Calculated properties

MS2 gives neutral Sr on the Pt site (Sr_Pt) in Sr6IrPt (P-31c) (relative to the pure elements, supercell of 32 atoms) (remark: doubtful: it includes the strain energy of another functional's geometry) a formation enthalpy of 2.7 eV.
optB88-vdW gives a neutral Cr-on-V antisite in V2Cr3 (I4/mmm) (25-atom cell, V-rich) (remark: doubtful: it includes the strain energy of another functional's geometry) a formation enthalpy of 0.3 eV.